Simulation summary

1. gas-phase fragmentation of the rearranged RuH2(CO)3⁺ cation to H⁺ and neutral RuH(CO)3: ωB97M-V//ωB97X-D3(BJ) (remark: not checked against measurements) dissociation energy D_0 8.66 eV